Relaxed structures from a DFT study of the reaction Ir(EtCp)(chd)* → Ir(EtCp)* + chd* on Ir(111) precovered with 3.7 NH per nm²

They can include metastable forms and reference structures, such as a clean host or a free molecule. Learned potentials proposed many of the starting structures, and made any amorphous part.

A slab (H6Ir150N6), relaxed in rev-vdW-DF2 with the first 100 atoms held:
162
Lattice="13.643 0 0 -6.8215 11.8152 0 0 0 32.5" pbc="T T F"
Ir 1.364 0.788 6
Ir 4.093 0.788 6
Ir 6.821 0.788 6
Ir 9.55 0.788 6
Ir 12.279 0.788 6
Ir 0 3.151 6
Ir 2.729 3.151 6
Ir 5.457 3.151 6
Ir 8.186 3.151 6
Ir 10.914 3.151 6
Ir -1.364 5.514 6
Ir 1.364 5.514 6
Ir 4.093 5.514 6
Ir 6.822 5.514 6
Ir 9.55 5.514 6
Ir -2.729 7.877 6
Ir 0 7.877 6
Ir 2.729 7.877 6
Ir 5.457 7.877 6
Ir 8.186 7.877 6
Ir -4.093 10.24 6
Ir -1.364 10.24 6
Ir 1.364 10.24 6
Ir 4.093 10.24 6
Ir 6.822 10.24 6
Ir 0 0 8.228
Ir 2.729 0 8.228
Ir 5.457 0 8.228
Ir 8.186 0 8.228
Ir 10.914 0 8.228
Ir -1.364 2.363 8.228
Ir 1.364 2.363 8.228
Ir 4.093 2.363 8.228
Ir 6.822 2.363 8.228
Ir 9.55 2.363 8.228
Ir -2.729 4.726 8.228
Ir 0 4.726 8.228
Ir 2.729 4.726 8.228
Ir 5.457 4.726 8.228
Ir 8.186 4.726 8.228
Ir -4.093 7.089 8.228
Ir -1.364 7.089 8.228
Ir 1.364 7.089 8.228
Ir 4.093 7.089 8.228
Ir 6.821 7.089 8.228
Ir -5.457 9.452 8.228
Ir -2.729 9.452 8.228
Ir 0 9.452 8.228
Ir 2.729 9.452 8.228
Ir 5.457 9.452 8.228
Ir 0 1.575 10.456
Ir 2.729 1.575 10.456
Ir 5.457 1.575 10.456
Ir 8.186 1.575 10.456
Ir 10.914 1.575 10.456
Ir -1.364 3.938 10.456
Ir 1.364 3.938 10.456
Ir 4.093 3.938 10.456
Ir 6.822 3.938 10.456
Ir 9.55 3.938 10.456
Ir -2.729 6.301 10.456
Ir 0 6.301 10.456
Ir 2.729 6.301 10.456
Ir 5.457 6.301 10.456
Ir 8.186 6.301 10.456
Ir -4.093 8.665 10.456
Ir -1.364 8.665 10.456
Ir 1.364 8.665 10.456
Ir 4.093 8.665 10.456
Ir 6.821 8.665 10.456
Ir -5.457 11.027 10.456
Ir -2.729 11.027 10.456
Ir 0 11.027 10.456
Ir 2.729 11.027 10.456
Ir 5.457 11.027 10.456
Ir 1.364 0.788 12.684
Ir 4.093 0.788 12.684
Ir 6.821 0.788 12.684
Ir 9.55 0.788 12.684
Ir 12.279 0.788 12.684
Ir 0 3.151 12.684
Ir 2.729 3.151 12.684
Ir 5.457 3.151 12.684
Ir 8.186 3.151 12.684
Ir 10.914 3.151 12.684
Ir -1.364 5.514 12.684
Ir 1.364 5.514 12.684
Ir 4.093 5.514 12.684
Ir 6.822 5.514 12.684
Ir 9.55 5.514 12.684
Ir -2.729 7.877 12.684
Ir 0 7.877 12.684
Ir 2.729 7.877 12.684
Ir 5.457 7.877 12.684
Ir 8.186 7.877 12.684
Ir -4.093 10.24 12.684
Ir -1.364 10.24 12.684
Ir 1.364 10.24 12.684
Ir 4.093 10.24 12.684
Ir 6.822 10.24 12.684
Ir 0.001 0.003 14.911
Ir 2.726 0.002 14.871
Ir 5.453 0 14.901
Ir 8.189 0.001 14.906
Ir 10.913 0.001 14.863
Ir 1.37 2.366 14.908
Ir 4.094 2.35 14.914
Ir 6.823 2.362 14.881
Ir 9.553 2.355 14.927
Ir 12.265 2.361 14.915
Ir -2.726 4.728 14.861
Ir -0.003 4.728 14.907
Ir 2.725 4.726 14.891
Ir 5.46 4.733 14.907
Ir 8.194 4.728 14.913
Ir -1.359 7.08 14.912
Ir 1.362 7.088 14.895
Ir 4.093 7.081 14.9
Ir 6.821 7.089 14.868
Ir 9.55 7.082 14.907
Ir -5.456 9.452 14.906
Ir -2.732 9.456 14.896
Ir -0.002 9.456 14.896
Ir 2.734 9.459 14.899
Ir 5.458 9.452 14.91
Ir 0.005 1.629 17.066
Ir 2.738 1.632 17.143
Ir 10.903 1.562 17.128
Ir 4.137 3.911 17.081
Ir 6.822 3.957 17.072
Ir 8.188 6.301 17.147
Ir -4.054 8.647 17.065
Ir 4.045 8.631 17.056
Ir -1.36 8.672 17.071
Ir 1.357 8.726 17.075
Ir 5.444 1.606 17.169
Ir 8.181 1.609 17.165
Ir -1.358 3.904 17.164
Ir 1.358 3.915 17.17
Ir 9.499 3.918 17.151
Ir 0.005 6.348 17.165
Ir 2.765 6.321 17.178
Ir 5.396 6.275 17.159
Ir -2.726 6.353 17.151
Ir 6.818 8.719 17.172
Ir -5.509 11.002 17.175
Ir -2.718 10.991 17.162
Ir -0.008 11 17.169
Ir 2.728 10.988 17.163
Ir 5.507 11 17.182
N 2.716 0.015 18.354
N 6.811 0.791 18.402
N 10.901 4.736 18.359
N 1.374 5.524 18.395
N 6.793 7.096 18.364
N 4.106 11.799 18.385
H 2.718 0.025 19.379
H 6.807 0.77 19.426
H 10.896 4.745 19.383
H 1.38 5.518 19.419
H 6.788 7.092 19.388
H 4.105 11.805 19.41
